Simulation summary

B3LYP-D4/C-PCM with 12 explicit outer waters gives the aqueous [Cu(C3H4N2)3(H2O)2]²⁺ ion (square pyramidal, doublet, ligand bound by 3 ring N, protonated at ring N ×3; ligand, in any protonation state: imidazole) a mean bond length from Cu to the ligand's ring N of 2.003 Å, a mean bond length from Cu to water of 2.197 Å, a number of hydrogen bonds donated to the outer waters of 6 and a number of hydrogen bonds accepted from the outer waters of 1.